Formula, Case, Method, Remark, "Binding energy of the Ir 4f7/2 photoemission line (zero at the Fermi level, calibrated using one measured line) [eV]", Ir 4f7/2 relative binding energy (substrate line set to zero) [eV]
bare (111)-oriented iridium surface, "surface Ir atom (bonded to 9 Ir, and to W of the adsorbate; level with the adsorbate-free surface's top heavy atom) beside reacted WCl6 (split into Cl5W (on Ir) and Cl (on Ir)), 0.98 nm⁻² coverage", RPBE ΔSCF on r²SCAN+rVV10 geometries, "its lab check passed, but had no case like this; other products may be lower", 60.56, -0.25